Computed values

Calculations on Na₂CuAl₄Si₂ (space group I4/mmm, tetragonal) with r²SCAN yield a ΔEf of -0.17 eV atom⁻¹.

With r²SCAN, we obtain for Ti3Sn2C2 (space group R-3m) a ΔEf of -0.66 eV atom⁻¹.

With r²SCAN, we obtain for RhPtGe4 (space group P4/mmm) a ΔEf of -0.30 eV atom⁻¹.

Calculations on Rh₃CuGa₂ (space group P3̄m1, trigonal) with r²SCAN yield a ΔEf of -0.56 eV atom⁻¹.

With r²SCAN, we obtain for copper selenophosphate (Cu₃PSe₄) (space group I4̄2m, tetragonal) a ΔEf of -0.20 eV atom⁻¹.

With r2SCAN+rVV10, we obtain for Tb2NBr3 (space group C2/m) a ΔEf of -2.14 eV atom⁻¹.

Calculations on Cr₃B₂ (space group P4/mbm, tetragonal) with r²SCAN yield a ΔEf of -0.31 eV atom⁻¹.

Calculations on Nb₂Sb₃S₄ (space group Pm, monoclinic) with r2SCAN+D4 yield a ΔEf of -0.82 eV atom⁻¹.

With r²SCAN, we obtain for Sc2B3C (space group Cmcm) a ΔEf of -0.74 eV atom⁻¹.

Calculations on Ca₃GeSe₃S (space group I4̄, tetragonal) with r2SCAN+rVV10 yield a ΔEf of -1.82 eV atom⁻¹.

Calculations on Ca₈Sn₂Te₉ (space group R3̄m, rhombohedral) with r²SCAN yield a ΔEf of -1.57 eV atom⁻¹.

With r²SCAN, we obtain for Li8MgNi (space group P4mm) a ΔEf of 0.00 eV atom⁻¹.

With r²SCAN, we obtain for NaLi₁₁Cu₅AgSn₆ (space group P3m1, trigonal) a ΔEf of -0.30 eV atom⁻¹.

With r²SCAN, we obtain for CeCu4Cd (space group F-43m) a ΔEf of -0.17 eV atom⁻¹.

With r²SCAN, we obtain for CaGa3Si (space group I4mm) a ΔEf of -0.32 eV atom⁻¹.

With r²SCAN, we obtain for Ni₉ZnGa₈ (space group P3̄1m, trigonal) a ΔEf of -0.36 eV atom⁻¹.